First-principles data

Within rev-vdW-DF2//r²SCAN+rVV10, p-toluidine adsorbed on bare tungsten(110) (surface cell area 1.13 nm²) (remark: this method missed its lab check on desorption) is found to have a molecular adsorption energy (negative if bound) of -3.29 eV.

Within optB88-vdW//r²SCAN+rVV10, AlCl3 adsorbed on a full inhibitor layer of aniline (bound by aniline → C6H6N* + ½ H2; 1.9 per nm²) on bare ruthenium(0001) (surface cell area 1.57 nm²) (remark: not checked against measurements) is found to have a molecular adsorption energy (negative if bound) of -2.46 eV.

N,N-dimethylaniline adsorbed on a-Al$_2$O$_3$ slab with 7.2 surface OH per nm² (surface cell area 1.11 nm²) was studied in rev-vdW-DF2//r²SCAN+rVV10 (remark: not checked against measurements; one patch of a glass that a learned potential made; the slab has a lower form), where its molecular adsorption energy (negative if bound) equals -1.26 eV.

Within rev-vdW-DF2//r²SCAN+rVV10, tetrakis(ethylmethylamido)hafnium adsorbed on a full inhibitor layer of (dimethylamino)trimethylsilane (bound by SiMe3(NMe2) + H* → SiC3H9* + C2H7N; 2.8 per nm²), less one molecule per cell, on a-SiO$_2$ slab with 4.1 surface OH per nm² (surface cell area 1.45 nm²) (remark: not checked against measurements; one patch of a glass that a learned potential made; the slab has a lower form) is found to have a molecular adsorption energy (negative if bound) of -0.75 eV.

Within rev-vdW-DF2//r²SCAN+rVV10, MoO2Br2 adsorbed on a-HfO$_2$ slab with 6.7 surface OH per nm² (surface cell area 1.19 nm²) (remark: not checked against measurements; one patch of a glass that a learned potential made) is found to have a molecular adsorption energy (negative if bound) of -1.56 eV.

Bis(cyclopentadienyl)ruthenium adsorbed on a full inhibitor layer of butanal (bound by butanal → C4H8O*; 0.9 per nm²) on amorphous Si3N4 with 4.3 NH2 and 4.3 NH per nm² (1.16 nm² cell) was studied in rev-vdW-DF2//r²SCAN+rVV10 (remark: not checked against measurements; one patch of a glass that a learned potential made; the slab has a lower form), where its molecular adsorption energy (negative if bound) equals -0.79 eV.

Bis(ethylcyclopentadienyl)ruthenium adsorbed on a full inhibitor layer of butylphosphonic acid (bound by BuPO3H2 → PC4H10O3* + ½ H2; 5.9 per nm²) on bare molybdenum(110) (surface cell area 1.54 nm²) was studied in optB88-vdW//r²SCAN+rVV10 (remark: not checked against measurements), where its molecular adsorption energy (negative if bound) equals -0.69 eV.

Within r²SCAN+rVV10, RuO4 adsorbed on a full inhibitor layer of 3-hexyne (bound by hexyne → C6H9* + ½ H2; 2.7 per nm²) on bare copper(111) (surface cell area 1.48 nm²) (remark: not checked against measurements; the inhibitors move aside, over an unknown barrier) is found to have a molecular adsorption energy (negative if bound) of -3.48 eV.

Within r²SCAN+rVV10, MoO2Cl2 adsorbed on a full inhibitor layer of pyridine (bound by pyridine → C5H4N* + ½ H2; 4.5 per nm²), less one molecule per cell, on bare TiN(100) (1.78 nm² cell) (remark: not checked against measurements; the adsorbed precursor is ionized, so this holds only at about one per cell) is found to have a molecular adsorption energy (negative if bound) of -1.29 eV.